Simulation summary

LaCeGeSi in Amm2 by r²SCAN => formation enthalpy -0.84 eV per atom
LiSc2MgHg4 in R-3m by r²SCAN => real part of the dielectric constant at a wavelength of 633 nm -1.4, ε_2 at 633 nm 12
Hf3Ga3Al in Cmcm by r²SCAN => 3p-projected electron count per Al site in the occupied bands 2.2, centre of gravity of the occupied Al 3p states with respect to the Fermi energy -3.68 eV
SrCaAgSi3 in Fmmm by r²SCAN => atomic volume 22.7 Å3/atom